Calculated properties

Compound, System, Theory, Remark, Result
"hydroxylated monoclinic HfO2(-111), with 2.3 terminal OH and 2.3 bridging OH per nm²", "reaction O-AlMe2* + H2O → O-AlMe(OH)* + CH4 (co-reactant's ligand exchange; following O-H* + AlMe3 → O-AlMe2* + CH4; the grafted Al is bonded to one O and one OH of the surface), 1.31 nm² cell", HSE06-D3(BJ)//r2SCAN+rVV10, r2SCAN+rVV10 missed its lab check on barriers; a higher saddle may lie on the way; the barrier may be largely the molecule's release from another site, activation barrier (from the adsorbed state) 1.04 eV; transition-state energy (relative to the separated reactants) -0.30 eV; reverse barrier (from the adsorbed products) 2.18 eV
amorphous SiBCN containing 8 atomic percent hydrogen (modeled as Si28B24N54C8H10), "reaction B-C + CH3OH → B-OCH3 + H-C of one molecule with one B-C bond, one representative reaction site, r(B–C) = 1.6 Å, first shell of attacked B: 2 N + 1 C, of leaving C: 2 B + 2 Si, at 92°, 118° and 121° from the C–B bond", rev-vdW-DF2 on r2SCAN+rVV10 geometries, "barely checked against measurements; the glass is a bond-switching model; other bonds change too; this glass's gap and easiest reactions may be those of defects; probably about 0.2 eV too low, to judge by coupled cluster on molecules; includes the molecule's move from another atom, where it may react more easily", activation barrier (from the molecule's lowest state beside the bond) 3.36 eV
Ge(111) surface with each topmost Ge atom bonded to one H atom, "etch step (*Ge)SiH3 + H2O(g) → *GeH + SiH3(OH)(g) (H2O breaking the last Si-Ge back bond), computational cell spanning 1.25 nm² in the surface plane", RPBE//r2SCAN+rVV10, r2SCAN+rVV10 missed its lab check on barriers, "activation barrier (from the adsorbed state) 1.19 eV; transition-state energy (relative to the separated reactants) 1.36 eV; reverse barrier (from the adsorbed products) 1.65 eV; overall barrier (largest rise from any state to a later one, desorption included) 1.36 eV"
"diamond(111), with one H on each top C atom", "etch step (*C)3CH + Br(g) → (*C)3C• + HBr(g) (Br• taking H), 0.88 nm² cell", rev-vdW-DF2//r2SCAN+rVV10, "r2SCAN+rVV10 missed its lab check on barriers; no saddle was found; semilocal DFT tends to lower or remove radicals' barriers; the gas has taken charge in one state, which semilocal DFT tends to put too low", activation barrier (from the adsorbed state) 1.51 eV
(101) surface of α-cristobalite SiO2 with 4.9 Q³ silanols per nm², "reaction O-AlMe2* + H2 → O-AlHMe* + CH4 (co-reactant's ligand exchange; following O-H* + AlMe3 → O-AlMe2* + CH4; the grafted Al is bonded to one O and one OH of the surface), calculated in a cell of 1.63 square nanometers", HSE06-D3(BJ)//r2SCAN+rVV10, r2SCAN+rVV10 missed its lab check on barriers, activation barrier (from the adsorbed state) 1.69 eV; transition-state energy (relative to the separated reactants) 1.62 eV; reverse barrier (from the adsorbed products) 1.38 eV
hydroxylated (110) face of rutile SnO2 with 4.7 terminal OH and 4.7 bridging OH per nm², "reaction O-H* + Sn(NEtMe)4 → O-Sn(NEtMe)3* + HNEtMe (first ligand exchange), cell cross-section 1.29 nm² parallel to the surface", RPBE//r2SCAN+rVV10, r2SCAN+rVV10 missed its lab check on barriers; a barrierless path may exist; a lower path may exist; crowded by its periodic images; other bonds change too; sensitive to the slab's thickness, activation barrier (from the adsorbed state) 0.06 eV; transition-state energy (relative to the separated reactants) 0.82 eV; reverse barrier (from the adsorbed products) 0.38 eV
otherwise H-covered Si(001)-2×1, "reaction F* + H* → HF(g) (recombinative desorption) at facing atoms of two dimer rows (Ge-F and Ge-H), 2.36 nm² cell", RPBE//r2SCAN+rVV10, "r2SCAN+rVV10 missed its lab check on barriers; a state with two lone dangling bonds may have a lower, spin-polarized form", "activation barrier 1.90 eV; reverse barrier (from the adsorbed products) 0.29 eV; overall barrier (largest rise from any state to a later one, desorption included) 1.90 eV"
Si(110) surface with each topmost Si atom bonded to one H atom, "etch step H2O2(g) → H2O (near the surface, with no covalent bond to it) + O (on the site's own Si and its neighbour Si), with the surface's Si-Si parted (the first reaction of H2O2 near the Si-Si back bond of (*Si)(*SiH)2SiF), computational cell spanning 1.25 nm² in the surface plane", HSE06-D3(BJ)//r2SCAN+rVV10, r2SCAN+rVV10 missed its lab check on barriers; a structure isn't fully relaxed; another bond may react more easily, activation barrier (from the adsorbed state) 1.03 eV; transition-state energy (relative to the separated reactants) 0.80 eV; reverse barrier 5.76 eV; overall barrier (largest rise from any state to a later one) 1.03 eV
non-crystalline La2O3, "reaction La-O + NH3 → La-NH2 + H-O of one molecule with one La-O bond, one typical site with d(La–O) = 2.36 Å, CN(attacked La) = 6 O, CN(leaving O) = 4 La, ∠La–O–La = 100°, 120° and 133° to this bond", PBE0-D3(BJ) on r2SCAN+rVV10 geometries, "barely checked against measurements; a learned potential made the glass; other bonds change too; probably about 0.2 eV too low, to judge by coupled cluster on molecules; the search is unsure in glasses with a metal; includes the molecule's move from another atom, where it may react more easily; the attacked bond doesn't fully break; a higher saddle may lie on the way", activation barrier (from the molecule's lowest state beside the bond) 0.96 eV
"hydroxylated wurtzite ZnO(10-10) with 3.0 singly coordinated (terminal) OH, 3.0 bridging OH and 3.0 H2O per nm²", "reaction O-H* + Ti(OiPr)4 → O-Ti(OiPr)3* + iPrOH (first ligand exchange), cell cross-section 1.34 nm² parallel to the surface", rev-vdW-DF2//r2SCAN+rVV10, r2SCAN+rVV10 missed its lab check on barriers; crowded by its periodic images, activation barrier (from the adsorbed state) 0.22 eV; transition-state energy (relative to the separated reactants) -0.96 eV
β-Si3N4(0001) surface with 6.0 NH2/nm² and 6.0 NH/nm², "reaction N-H* + VCl4 → N-VCl3* + HCl (first ligand exchange), cell cross-section 1.50 nm² parallel to the surface", r2SCAN+rVV10, this method missed its lab check on barriers; a lower path may exist, "activation barrier (from the adsorbed state) 1.02 eV; transition-state energy (relative to the separated reactants) 0.01 eV; overall barrier (largest rise from any state to a later one, desorption included) 1.02 eV"
OH-terminated amorphous InGaZnO4 (6.9 OH nm⁻²), "reaction O-H* + GaCl3 → O-GaCl2* + HCl (first ligand exchange), calculated in a cell of 1.16 square nanometers", RPBE//r2SCAN+rVV10, r2SCAN+rVV10 missed its lab check on barriers; one patch of a glass that a learned potential made, "activation barrier (from the adsorbed state) 1.21 eV; transition-state energy (relative to the separated reactants) 0.20 eV; reverse barrier (largest rise from a minimum to a saddle) 0.23 eV; overall barrier (largest rise from any state to a later one, desorption included) 1.21 eV"
clean GaAs(110), "etch step *GaCl2 + Cl2(g) → *GaCl2-Cl + Cl (on 1 As), where Cl is shared with Ga (Cl2 splitting its Cl-Cl bond; once the site has reacted with 2 Cl2), computational cell spanning 1.35 nm² in the surface plane", rev-vdW-DF2//r2SCAN+rVV10, not checked against measurements; a barrierless path may exist; a higher saddle may lie on the way; a lower path may exist; the molecule first splits at other atoms; the saddle covers only a later part of the step, activation barrier (from the start of the path) 0.22 eV; transition-state energy (relative to the separated reactants) -2.93 eV
pristine TiN(100) surface, "reaction SiCl4 → SiCl3* + Cl* (dissociative adsorption), cell cross-section 1.16 nm² parallel to the surface", rev-vdW-DF2//r2SCAN+rVV10, r2SCAN+rVV10 missed its lab check on barriers, activation barrier (from the adsorbed state) 0.14 eV; transition-state energy (relative to the separated reactants) -1.77 eV; reverse barrier 0.40 eV